compound & space group & theory & theoretical E$_{g}$ [eV] & measured \\
\hline
Mg$_{3}$SnO$_{5}$ & C2/m, No. 12 & DFT-r2SCAN & 3.85 & - \\
Ca$_{2}$Al$_{5}$F$_{19}$ & P2$_{1}$/m, No. 11 & DFT-HSE06 & 9.37 & - \\
KIn$_{5}$S$_{8}$ & C2/m, No. 12 & DFT-HSE06 & 2.33 & - \\
SrTiC & P6$_{3}$/mmc, No. 194 & DFT-r2SCAN & 0.00 & - \\
Sr$_{2}$Mg$_{12}$Pb$_{7}$ & P$\bar{3}$, No. 147 & DFT-r2SCAN & 0.00 & - \\
P$_{2}$O$_{5}$ & P2$_{1}$/m, No. 11 & DFT-HSE06 & 7.06 & P2O5 (amorphous): optical gap 8.6 eV (UV absorption edge) \\
K2Sb2Te3 & R-3m & DFT-HSE06 & 0.00 & - \\
Cu$_{2}$Ge$_{2}$Te$_{3}$ & Imm2, No. 44 & r²SCAN+rVV10 & 0.00 & - \\